Computed values

DFT (PBEsol) run on molybdenum (Mo) (Im3̄m, no. 229), In solute atom at the (110) surface, on unreconstructed stepped (5 4 1̄) with 11.5 Å terraces and step edges parallel to [11̄1], one In every 8.1 Å along the step direction (remark: not checked against measurements) finished: E_terrace − E_step (total energies at the most stable site of each kind, positive if the step is preferred) = 0.13 eV, change in step formation energy per unit length when In moves from a terrace site to a step site = -16 meV/Å, dilute-limit Boltzmann estimate of log10(best step site occupancy/best terrace site occupancy) at 25 °C = 2.1, dilute-limit Boltzmann estimate of log10(best step site occupancy/best terrace site occupancy) at 200 °C = 1.3, dilute-limit Boltzmann estimate of log10(best step site occupancy/best terrace site occupancy) at 400 °C = 0.9
DFT (PBEsol) run on Ru (P63/mmc), solute Sn on the (0001) surface, unreconstructed, with the B step (close-packed, with a triangular microfacet), on the vicinal (01-19) surface with terraces 10.5 Å wide on average, between A and B steps in turn, one Sn per 8.1 Å of step (remark: not checked against measurements) finished: E_terrace − E_step (total energies at the most stable site of each kind, positive if the step is preferred) = 0.37 eV, change in step formation energy per unit length when Sn moves from a terrace site to a step site = -46 meV/Å, dilute-limit Boltzmann estimate of log10(best step site occupancy/best terrace site occupancy) at 25 °C = 6.3, dilute-limit Boltzmann estimate of log10(best step site occupancy/best terrace site occupancy) at 200 °C = 4.0, dilute-limit Boltzmann estimate of log10(best step site occupancy/best terrace site occupancy) at 400 °C = 2.8
DFT (PBEsol) run on palladium (Pd) (Fm3̄m, no. 225), Cd solute atom at the (111) surface, close-packed A step (square microfacet), unreconstructed vicinal (557) surface, terrace width 13.4 Å, one Cd per 8.2 Å of step length (remark: not checked against measurements) finished: E_terrace − E_step (total energies at the most stable site of each kind, positive if the step is preferred) = 0.12 eV, change in step formation energy per unit length when Cd moves from a terrace site to a step site = -15 meV/Å, dilute-limit Boltzmann estimate of log10(best step site occupancy/best terrace site occupancy) at 25 °C = 2.1, dilute-limit Boltzmann estimate of log10(best step site occupancy/best terrace site occupancy) at 200 °C = 1.3, dilute-limit Boltzmann estimate of log10(best step site occupancy/best terrace site occupancy) at 400 °C = 0.9
DFT (PBEsol) run on copper (Cu) (Fm3̄m, no. 225), Ru solute atom at the (100) surface, on unreconstructed stepped (9 1̄ 1) with 11.4 Å terraces and step edges parallel to [011], one Ru every 7.6 Å along the step direction (remark: not checked against measurements) finished: E_terrace − E_step (total energies at the most stable site of each kind, positive if the step is preferred) = 0.48 eV, change in step formation energy per unit length when Ru moves from a terrace site to a step site = -64 meV/Å, dilute-limit Boltzmann estimate of log10(best step site occupancy/best terrace site occupancy) at 25 °C = 8.1, dilute-limit Boltzmann estimate of log10(best step site occupancy/best terrace site occupancy) at 200 °C = 5.1, dilute-limit Boltzmann estimate of log10(best step site occupancy/best terrace site occupancy) at 400 °C = 3.6
DFT (PBEsol) run on nickel (Ni) (Fm3̄m, no. 225), S adatom on the (111) surface, unreconstructed stepped (332) surface with 11.3 Å wide terraces separated by close-packed, {111}-microfaceted B steps, one S every 7.3 Å along the step direction (remark: not checked against measurements) finished: E_terrace − E_step (total energies at the most stable site of each kind, positive if the step is preferred) = 0.46 eV, change in step formation energy per unit length when S moves from a terrace site to a step site = -62 meV/Å, dilute-limit Boltzmann estimate of log10(best step site occupancy/best terrace site occupancy) at 25 °C = 7.7, dilute-limit Boltzmann estimate of log10(best step site occupancy/best terrace site occupancy) at 200 °C = 4.8, dilute-limit Boltzmann estimate of log10(best step site occupancy/best terrace site occupancy) at 400 °C = 3.4
RPBE on rescaled PBEsol geometries run on platinum (Pt) (Fm3̄m, no. 225), S adatom on the (111) surface, unreconstructed stepped (332) surface with 12.8 Å wide terraces separated by close-packed, {111}-microfaceted B steps, one S every 8.3 Å along the step direction (remark: not checked against measurements) finished: E_terrace − E_step (total energies at the most stable site of each kind, positive if the step is preferred) = 0.18 eV, change in step formation energy per unit length when S moves from a terrace site to a step site = -21 meV/Å, dilute-limit Boltzmann estimate of log10(best step site occupancy/best terrace site occupancy) at 25 °C = 3.1, dilute-limit Boltzmann estimate of log10(best step site occupancy/best terrace site occupancy) at 200 °C = 1.9, dilute-limit Boltzmann estimate of log10(best step site occupancy/best terrace site occupancy) at 400 °C = 1.4